| Formula | Space group | Case | Functional | Magnetization M [μB per atom] |
|---|---|---|---|---|
| CsFe2Se3 | Cmcm | (110) surface, 14.8 Å film | PBEsol | 0.13 |
| AuNi(001) surface | P4/nmm | d_slab = 6.9 Å | optPBE-vdW | 0.28 |